Calculated properties

compound	space group	case	functional	remark	result
trimolybdenum silicide	Pm-3n, no. 223	Ni_Si center	DFT-PBEsol	not checked against measurements	defect formation energy relative to the lowest-energy Ni site at the Mo-rich limit where a native defect becomes spontaneous 0.00 eV; defect formation energy relative to the lowest-energy Ni site at the Si-rich limit where a native defect becomes spontaneous 1.18 eV; formation energy relative to the most stable Ni site, at the midpoint of the chemical potential range 0.00 eV
tungsten disilicide	I4/mmm, no. 139	Ni_Si center	RPBE	not checked against measurements	defect formation energy relative to the lowest-energy Ni site at the W-rich limit where a native defect becomes spontaneous 0.00 eV; defect formation energy relative to the lowest-energy Ni site at the Si-rich limit where a native defect becomes spontaneous 3.05 eV; formation energy relative to the most stable Ni site, at the midpoint of the chemical potential range 0.00 eV